Calculated properties

r2SCAN+U gives CoCu8O24Ta6Zn [P1, triclinic] a mean atomic volume of 10.9 A^3/atom.
PBEsol predicts that Ni7Pd [Fm-3m] has a lowest principal resistivity ρ_min at 300 K (phonon scattering only) of 2.09 micro-ohm cm, an average phonon-limited current spin polarization of 74 %, a magnitude of the average transport spin polarization (electron–phonon scattering only) of 74 % and a phonon-limited current spin polarization P, maximized over direction of 74 %.
r2SCAN predicts that BCu2DyS4 [P3_121, trigonal] (temperature: 300) has a κ_ph ∥ c (300 K, BTE, r2SCAN) of 0.74 W/m·K.
r2SCAN predicts that As4Cd2MgZn [P2_1, monoclinic] has a B_0 of 60 GPa.
r2SCAN+D4 with the gap of HSE06, with independent particles predicts that hexagonal molybdenum ditelluride (gap: HSE06, wavelength: 1550, height: 310) has a n_max at 1550 nm of 4.28.
r2SCANh gives HgZnSi2As3P [Pc] a mean atomic volume of 21.9 A^3/atom.
r2SCAN predicts that GaGeNb6 [Pm-3, cubic] has a B_0 of 179 GPa.
r2SCAN gives BrO2Pa [Cmcm, orthorhombic] a shear modulus G of 25 GPa and a Young's modulus of 63 GPa.
an independent-particle absorption spectrum with spin-orbit coupling (r2SCAN, with HSE06's shift) predicts that Bi2Ca2O7 [Imma, orthorhombic] (gap: HSE06, wavelength: 430, thickness: 400) has a calculated absorption onset relative to the band gap with spin–orbit coupling of 0.26 eV, a refractive index at 430 nm including spin-orbit coupling of 2.37 and a birefringence at 430 nm with SOC of 0.060.
r2SCAN gives a (110)-oriented KSiTe4TlZn surface [I222, orthorhombic] an ionisation energy of 4.05 eV.
r2SCAN predicts that a (100)-oriented BeNiP surface [Pnma, orthorhombic] (alternative slab cut, spin polarization off) (remark: perhaps lowered by a distortion) has a specific surface energy of 0.55 J m-2.
r2SCAN+rVV10 gives CoF12O6Sc2Ta3 [P-3, trigonal] (remark: the magnetic order is undecided) a net spin moment of 0.17 μ_B/atom.
r2SCAN gives BaHgSn [P6_3/mmc, hexagonal] an E_f of -0.70 eV atom⁻¹.
r2SCAN+rVV10 predicts that As4Si3 [I-42m, tetragonal] has a B_0 of 64 GPa.
PBEsol predicts that IrLi [P-6m2, hexagonal] has a calculated band gap of 0.00 eV.
r2SCAN predicts that Hf2O13Ta2Zr2 [C2/m, monoclinic] (temperature: 300) has a direction-averaged phonon thermal conductivity of the isotopically pure crystal at 300 K from the Boltzmann transport equation with r2SCAN of 8.28 W/m·K, a τ_4ph⁻¹/τ_tot⁻¹ for heat-carrying modes (r2SCAN-BTE, T = 300 K) of 8.9 % and a phonon mean free path at 50% cumulative lattice thermal conductivity at 300 K (BTE, r2SCAN) of 17.9 nm.